First-principles data

Crystal, Space group, System, Theory, Remark, Result
low-density a-InGaZnO4 (ρ = 4.75 g/cm³), -, "In atom (bonded to 5 O; 2.20 Å from the defect) at an O vacancy holding one H (charge -1; as H on metal; the missing O was bonded to 3 In; nearest metals In at 2.0 Å, In at 2.2 Å, In at 2.3 Å, Ga at 3.2 Å and Zn at 3.6 Å)", LAK on r2SCAN geometries, "such values missed their lab check, which had only other elements; a learned potential made the glass; it may ionize in a larger cell; metals trap two of the electrons, and in HSE06 such forms are almost never as stable as charge +1", quadrupole coupling constant C_Q of ¹¹⁵In 331 MHz
M-phase (P21/c) ZrO2 (101) film with 8 layers of metal ions and vacuum on both sides, -, bare, HSE06 on r2SCAN+rVV10 geometries, not checked against measurements; the k-mesh can miss a band edge, "EA (bulk band edge, mean of both faces) 1.63 eV"
atomic I adsorbed on Ru(0001) precovered with 11.8 O per nm², -, 1.02 nm² cell, rev-vdW-DF2, this method missed its lab check on clean surfaces, "E_ads (negative if bound) -2.32 eV; E_ads − E_ads(clean surface), positive if weaker 1.38 eV"
amorphous In-Ga-Zn-O (In:Ga:Zn = 2:1:2), -, "O atom (bonded to 3 Zn; 3.18 Å from the defect) at interstitial H (charge -1; as H on metal; nearest metals In at 1.9 Å, In at 2.0 Å, Zn at 3.1 Å, Zn at 3.2 Å and In at 3.3 Å)", LAK on r2SCAN geometries, such values missed their lab check; a learned potential made the glass; the structure isn't a minimum in HSE06; usually not the lowest form at this charge, NQCC C_Q for ¹⁷O 2.67 MHz
gaseous CHCl2I, -, name: dichloroiodomethane, r2SCAN-D4//ωB97X-D3(BJ), -, adiabatic ionization energy 9.55 eV
rubidium hexabromoantimonate(IV), Fm-3m, r2SCAN structure, HSE, "without dispersion, so weakly bound layers or chains may lie too far apart", ballistic conductance per unit area across the (001) plane 0.102 ×10¹⁵ S/m²; ballistic conductance per unit area across the (110) plane 0.117 ×10¹⁵ S/m²; ballistic conductance per unit area across the (111) plane 0.123 ×10¹⁵ S/m²
adlayer of Cp on Si-terminated HfSi(210) (axes b < c < a), -, 2.14 nm² cell, rev-vdW-DF2, -, Φ(θ = 3.3 nm⁻²) 3.96 eV; average Bader charge per adsorbate at a coverage of 3.3 nm⁻² -0.57 e; Φ(θ = 3.7 nm⁻²) 3.96 eV; average Bader charge per adsorbate at a coverage of 3.7 nm⁻² -0.57 e
pristine molybdenum (110) substrate, -, "C atom (in C2H6Al; bonded to 3 H and Al, and to Mo of the surface) of the adsorbed product of the step AlMe3 → AlMe2* + Me*, coverage 0.89 per nm²", r2SCAN ΔSCF on r2SCAN+rVV10 geometries, not checked against measurements; the product may have lower forms, "ΔBE(C 1s) vs. C bonded to 3 H and Al in AlMe3(g) (adsorbate-free surface work function added) -1.37 eV; initial-state part of the C 1s shift (relative to C bonded to 3 H and Al in gaseous AlMe3, after adding the adsorbate-free surface's work function) 1.76 eV; final-state (screening) part of the C 1s shift (relative to C bonded to 3 H and Al in gaseous AlMe3, after adding the adsorbate-free surface's work function) -3.13 eV"
clean monoclinic HfO2(-111) surface, -, surface O atom (bonded to 4 Hf; 2.2 Å below the surface's top heavy atom; one of 6 alike), PBEsol ΔSCF on r2SCAN+rVV10 geometries, "its lab check passed, but had no case like this", "O 1s binding energy (referenced to the vacuum level, calibrated to one measured line) 535.54 eV; O 1s core-level shift with respect to the substrate line -0.11 eV"
an extra Mg atom in amorphous Cu50Ta50, -, "relaxed from the largest voids, mean over sites", RPBE on r2SCAN geometries, the same calculation in r2SCAN missed its lab check; a learned potential made the glass; single hops understate the barrier to diffusion, smallest single-jump activation barrier 1.30 eV
carbon, Fd-3m, "point defect Te_{C}, charge -1, 1 unpaired electron, Te relaxed off the site", r2SCAN + T-matrix, not checked against measurements; leaves out scattering by the defect's spin or reorientation, resonance frequency for phonon scattering 5.5 THz
Al substituting for Ti at the coincidence interface of C54 TiSi2(001) with two sheets of graphene, -, "substituting on the most compressed Ti site, one solute atom per 0.59 nm², matched at 1:4 surface cells, rotated by 0.1°, graphene strained by -2.8% and -3.4%, with a the shortest axis and c the longest", r2SCAN+rVV10, "not checked against measurements; an idealized interface, with no sites tried inside the graphene", "solute binding energy relative to a substitutional site in bulk TiSi2, negative if bound 0.00 eV"
2×1-reconstructed clean Si(001), -, "reaction GeH4(g) → GeH3* + H* (dissociative adsorption) at neighbouring atoms of two dimers in one row (bare Si and bare Si), 2.36 nm² cell", HSE06-D3(BJ)//r2SCAN+rVV10, r2SCAN+rVV10 missed its lab check on barriers, transition-state energy relative to the adsorbed state 0.39 eV; apparent barrier referenced to separated reactants -0.14 eV
"bare NiSi (010) substrate (Pnma axes, b < a, c)", -, "surface Si atom (bonded to 4 Ni and Si, and to O of the adsorbate; 0.1 Å above the adsorbate-free surface's top heavy atom; one of 2 alike) beside intact adsorbed Mo(CO)6, coverage 0.89 per nm²", r2SCAN ΔSCF on r2SCAN+rVV10 geometries, "its lab check passed, but had no case like this; the thin slab distorts; the surface is metastable, as it has a lower form; at best metastable, as a reacted form is lower; a bond of the surface opens", silicon 2p3/2 electron binding energy below the Fermi level after calibration against a single experimental peak 99.83 eV; Si 2p3/2 core-level shift with respect to the substrate line 0.26 eV; Si 2p3/2 initial-state shift vs. the substrate line 0.12 eV; final-state relaxation term in BE(Si 2p3/2) − BE(substrate Si 2p3/2) 0.14 eV
the reaction N(CH3)2* → CH3NCH2* + H* on Si-terminated TiSi(210) (axes b < c < a), -, -, harmonic transition-state theory on rev-vdW-DF2, this method missed its lab check on barriers, "200 °C forward rate constant, log10(k/s⁻¹) 4.1; 300 °C forward rate constant, log10(k/s⁻¹) 5.6; 400 °C forward rate constant, log10(k/s⁻¹) 6.7; log10 of the reverse rate coefficient in s⁻¹ per surface site at 300 °C, for unit coverages of the reacting species 5.7"
amorphous In-Ga-Zn oxide (In:Ga:Zn = 2:1:1), -, "O atom (bonded to 4 In; 3.89 Å from the defect) at an O vacancy holding one H (charge +1; as H on metal; the missing O was bonded to 3 In and 1 Ga; nearest metals In at 2.0 Å, Ga at 2.0 Å, In at 2.7 Å, In at 3.3 Å and Ga at 3.6 Å)", LAK on r2SCAN geometries, such values missed their lab check; a learned potential made the glass, NQCC C_Q for ¹⁷O 1.59 MHz
gaseous YCl2I, -, name: dichloroiodoyttrium, binary-encounter-Bethe (BEB) theory on Hartree-Fock orbitals with an ωB97M-V threshold, not checked against measurements; Hartree-Fock's electronic state may differ from DFT's, total electron-impact ionization cross section at 70 eV 15.1 Å²; total electron-impact ionization cross section at 100 eV 14.2 Å²; total electron-impact ionization cross section at 200 eV 10.7 Å²; total electron-impact ionization cross section at 500 eV 6.06 Å²; total electron-impact ionization cross section at 1000 eV 3.62 Å²
"Cu single atom + 2 V_S (adjacent, both top layer) in free-standing 1H-MoS2 monolayer", -, -, RPBE on r2SCAN+rVV10 geometries, not checked against measurements, "through-sheet diffusion barrier from above, starting at the landing site 3.98 eV; penetration barrier from below, relative to the landing site 3.04 eV"
osmium, P63/mmc, "freestanding [0001]-oriented nanowire, 0.64 nm in diameter,, 10 atoms per repeat, 300 K, current along the wire", PBEsol on rescaled r2SCAN geometries, not checked against measurements; functionals differ widely on its moments, ballistic-limit conductance (chemical potential shift Δμ = -0.2 eV) 8.39 G₀; ballistic-limit conductance (chemical potential shift Δμ = -0.1 eV) 7.68 G₀; ballistic-limit conductance (chemical potential shift Δμ = +0.1 eV) 5.99 G₀; ballistic-limit conductance (chemical potential shift Δμ = +0.2 eV) 6.35 G₀
"hydrogen-occupied oxygen vacancy (one H) in a-In-Ga-Zn-O, metal atomic ratio In:Ga:Zn = 3:2:1", -, "charge +1, with H bonded to Ga at 1.79 Å, In at 2.02 Å, and 2.49 Å from the nearest O", r²SCAN, a learned potential made the glass; this method's wavenumbers just missed their lab check, frequency of the highest harmonic H mode 1159 cm⁻¹; QB(H) -0.48 e
Si3N4 on polar Al0.25Ga0.75N surfaces, -, N atom (bonded to 4 Ga at 1.94 to 1.96 Å; 1.3 Å into the Al0.25Ga0.75N from the interface at the metal face (0001) of Al0.25Ga0.75N) in a stack, PBEsol ΔSCF on HSE06 geometries, atoms' shifts narrowly missed their lab check; one small model of the interface, N 1s core-level shift with respect to the mean binding energy in the Al0.25Ga0.75N interior 0.16 eV; initial-state N 1s CLS (vs. Al0.25Ga0.75N interior average) 0.26 eV; screening contribution to the N 1s binding energy shift relative to the average in the Al0.25Ga0.75N interior -0.10 eV
gas-phase EI fragmentation pathway CBr3 + e⁻ → CBr2 + Br⁺ + 2e⁻, -, -, r2SCAN-D4//ωB97X-D3(BJ), not checked against measurements, minimum energy thermochemically required for the reaction at 0 K 14.29 eV
amorphous silicon oxycarbide with 9% C and no H (modelled as Si42C10O64), -, one Ne atom, rev-vdW-DF2 on r2SCAN+rVV10 geometries, "not checked against measurements; the glass is a bond-switching model; in some cells the top is approximate, as no saddle converged", "energy barrier for permeation from the gas phase to the highest saddle point on the most favourable path through the glass, median across 5 simulation cells 0.30 eV; activation energy for diffusion, from the most stable site to the top of the easiest path through the glass (median of 5 cells) 0.41 eV"
wurtzite CdSe, P63mc, interstitial F, HSE, a lower state may be missing; this method missed its lab check, highest stable charge q 1 e; minimum stable charge state -1 e
I loss from SiF3I* to give SiF3* and I* on the Si-terminated (10-11) facet of hexagonal-phase MoSi2, -, -, RPBE//rev-vdW-DF2, "the reactant is unbound in this method, so this means little", "intrinsic activation energy of the surface step, from the adsorbed reactant 0.58 eV"
gaseous TiCp2Cl2, -, name: dichlorobis(cyclopentadienyl)titanium, ωB97X-D3(BJ), -, length of the shortest bond between central Ti and ligand C 2.338 Å; maximum Ti–C distance (central atom to ligand) 2.389 Å; Ti–Cl interatomic distance (central atom to ligand) 2.320 Å; angle subtended at Ti by two Cl atoms 96 deg; smallest Cl–Ti–Cp bond angle 105 deg; Cl-Ti-Cp angle (max.) 107 deg
pristine rhodium (111) substrate, -, "F atom (bonded to C; one of 3 alike) of intact adsorbed CF3COOH, coverage 1.01 per nm²", r2SCAN ΔSCF on r2SCAN+rVV10 geometries, not checked against measurements, "F 1s BE shift (after adding the work function of the surface without adsorbates, reference: F attached to C in CF3COOH vapor) -2.41 eV; initial-state F 1s chemical shift referenced to C-bonded F in the free CF3COOH molecule, after adding the surface's pre-adsorption work function -0.28 eV; final-state relaxation contribution to the F 1s chemical shift from fluorine bonded to carbon in the free CF3COOH molecule, vacuum-referenced by adding the adsorbate-free surface's work function -2.13 eV"
elementary step CH3C* → CH2C* + H* at the Al/Co-terminated (110) surface of CoAl, -, -, r2SCAN+rVV10//rev-vdW-DF2, the same calculation in rev-vdW-DF2 missed its lab check; the slab's lower magnetic state isn't used, "intrinsic activation energy of the surface step, from the adsorbed reactant 0.57 eV"
TiO2 in the rutile structure, -, "(111) film at +0.5% biaxial strain, space group C2/c, the ideal rutile cell's axes a ≤ b", r2SCAN+rVV10, not checked against measurements; its symmetry isn't settled, length of lattice vector a 4.600 Å; b 4.600 Å; length of lattice vector c 2.950 Å; V/f.u. 31.21 Å^3; largest departure of a unit-cell angle from 90° 0.3 deg
the gas-phase reaction TaCl3(OH)2 → TaCl2(OH)2 + Cl, -, -, PBE0-D3(BJ), -, bond dissociation energy at 298 K (as an enthalpy) 391.1 kJ mol⁻¹; reaction entropy at 298 K and 1 bar 144 J/(mol K)
Nb4N3, I4/mmm, "Cu diffusion via vacancies, on Nb's site, paired with a vacancy of Nb, rich limits set by the pure elements or spontaneous vacancies, ignoring other compounds", r²SCAN, this method missed its lab check; diffusion in real samples may be far faster, "activation energy of diffusion with equilibrium vacancies, Nb-rich 4.99 eV; activation energy of diffusion with equilibrium vacancies, N-rich 3.36 eV"
zinc blende ZnO doped with 4.17% Mg on the cation sites, -, "stress-free, one quasi-random Zn46Mg2O48 cell", HSE06 on r2SCAN+rVV10 geometries, this method missed its lab check, calculated E_gap (counting any defect levels) 2.54 eV